SnCa3H2 (Cmcm) | DFT-HSE06 | theoretical maximum bandgap in the neighbourhood of the Fermi energy: 0.544 eV | theoretical E_LUMO − E_HOMO: 0.544 eV
PtS2, neutral S-site vacancy in a sheet, under +2% of biaxial strain in its plane, 36-atom cell | DFT-HSE06 | theoretical maximum bandgap in the neighbourhood of the Fermi energy: 1.198 eV | theoretical E_LUMO − E_HOMO: 1.198 eV
BiNa3Se4 (I-43m) | HSE06+D3(BJ) | theoretical maximum bandgap in the neighbourhood of the Fermi energy: 1.844 eV | theoretical E_LUMO − E_HOMO: 0.860 eV
nitratine (NaNO3) (R-3c), neutral N-site vacancy, 40-atom cell | DFT-PBEsol | theoretical maximum bandgap in the neighbourhood of the Fermi energy: 1.165 eV | theoretical E_LUMO − E_HOMO: 1.114 eV